amorphous oxide with a metal composition of In:Ga:Zn = 1:2:1, O atom (bonded to 2 In, 1 Ga and 1 Zn; 2.66 Å from the defect) at an O vacancy (charge +2; the missing O was bonded to 1 In and 2 Ga; nearest metals In at 2.4 Å, Ga at 2.4 Å, Zn at 2.7 Å, Zn at 2.8 Å and Zn at 3.0 Å); r2SCAN meta-GGA (remark: not checked against measurements; a learned potential made the glass; without the cell's charged background, about 0.2 eV higher per unit of positive charge; with the core hole its sign may differ); initial-state oxygen 1s core-electron binding energy minus its mean value in the film without defects: -0.09 eV; ΔEB(O 1s, initial state) with respect to the same site in the defect-free cell: 0.16 eV
amorphous In-Zn-O with In:Zn = 1:1, O atom (bonded to 2 In and 2 Zn; 2.39 Å from the defect) at an O vacancy with one H 4.2 Å away (charge +1; as H on metal; the missing O was bonded to 3 In and 1 Zn; the metals nearest to the vacant site are In at 2.0 Å, In at 2.3 Å, In at 2.5 Å, Zn at 2.6 Å and Zn at 2.6 Å); r2SCAN meta-GGA (remark: not checked against measurements; a learned potential made the glass; without the cell's charged background, about 0.2 eV higher per unit of positive charge; with the core hole its sign may differ); initial-state oxygen 1s core-electron binding energy minus its mean value in the film without defects: 0.37 eV; ΔEB(O 1s, initial state) with respect to the same site in the defect-free cell: 0.20 eV
amorphous In-Ga oxide (In:Ga = 3:1), O atom (bonded to 3 In and 1 Ga; to 4 In without the defect; 3.63 Å from the defect) at interstitial H (charge -1; as a hydroxyl; nearest metals Ga at 2.4 Å, In at 2.4 Å, In at 2.5 Å, In at 2.7 Å and In at 3.5 Å); r2SCAN meta-GGA (remark: not checked against measurements; a learned potential made the glass; metals trap two of the electrons, and in HSE06 such forms are almost never as stable as charge +1; includes a lasting rearrangement of the glass; without the cell's charged background, about 0.2 eV higher per unit of positive charge; with the core hole its sign may differ); initial-state oxygen 1s core-electron binding energy minus its mean value in the film without defects: 0.19 eV; ΔEB(O 1s, initial state) with respect to the same site in the defect-free cell: -0.27 eV
amorphous Ga-Zn oxide (Ga:Zn = 1:5), O atom (neighbours Ga at 1.86 Å (which has 4 O), Zn at 1.96 Å (4 O), Zn at 2.04 Å (4 O), Zn at 2.05 Å (2 O); 2.43 Å from the defect) at an O vacancy with one H 2.6 Å away (charge -1; as H on metal; the missing O was bonded to 1 Ga and 2 Zn; the metals nearest to the vacant site are Zn at 1.4 Å, Zn at 1.5 Å, Zn at 1.8 Å, Ga at 2.5 Å and Zn at 2.9 Å); r2SCAN meta-GGA (remark: not checked against measurements; a learned potential made the glass; it may ionize in a larger cell; metals trap two of the electrons, and in HSE06 such forms are almost never as stable as charge +1; without the cell's charged background, about 0.2 eV higher per unit of positive charge; with the core hole its sign may differ); initial-state oxygen 1s core-electron binding energy minus its mean value in the film without defects: 0.92 eV; ΔEB(O 1s, initial state) with respect to the same site in the defect-free cell: 0.80 eV